{"compound": "Gd3N2S", "space_group": "P-3m1", "method": "DFT-r2SCAN", "formation enthalpy [eV/atom]": -1.95}
{"compound": "monoclinic Zn3Al2S6 (zinc aluminum sulfide)", "space_group": "C2", "method": "DFT-r2SCAN", "calculated band gap [eV]": 3.27}
{"compound": "monoclinic Hf2ZrO (hafnium zirconium oxide)", "space_group": "Cc", "method": "r2SCAN+rVV10", "remark": "61% if the elements aren't told apart", "fraction of the Wulff shape covered by the predominant {hkl} family [%]": 21}
{"compound": "monoclinic YMoN3 (yttrium molybdenum nitride)", "space_group": "C2/c", "system": "start: r²SCAN", "method": "GW (G0W0@r2SCAN)", "calculated band gap [eV]": 3.13}
{"compound": "rhombohedral intermetallic Ta8Fe", "space_group": "R-3", "method": "DFT-r2SCAN", "compression modulus [GPa]": 195}
{"compound": "orthorhombic Nb4PTe4", "space_group": "Pbam", "method": "DFT-r2SCAN", "calculated band gap [eV]": 0.00}
{"compound": "monoclinic La2O2(O2)", "space_group": "C2/m", "method": "DFT-r2SCAN", "volume [Å³ per atom]": 15.6}
{"compound": "olivine-type CaYGaO4", "method": "DD-r2SCANH with spin-orbit coupling", "DD-r2SCANH minimum direct gap minus fundamental gap [eV]": 0.00}
{"compound": "tetragonal Sc2CuSi2 (scandium copper silicide)", "space_group": "P4/mbm", "method": "DFT-r2SCAN", "density [g/cm3]": 4.21, "energy relative to competing phases [meV per atom]": 74, "cohesion energy [eV/atom]": 4.95, "D(EF) [per eV per atom]": 0.52}
{"compound": "tetragonal Pr3Si6N11", "space_group": "P4bm", "method": "DFT-HSE06", "remark": "4f levels left out", "calculated minimum vertical gap between the valence and conduction bands [eV]": 4.06}
{"compound": "rhombohedral Ba2PI", "space_group": "R-3m", "method": "DFT-r2SCAN", "r2SCAN-calculated ε_inf": 5.20}
{"compound": "PdBi", "space_group": "P63/mmc", "system": "(10-10) surface", "method": "DFT-r2SCAN", "surface energy per unit area [J/m^2]": 0.71}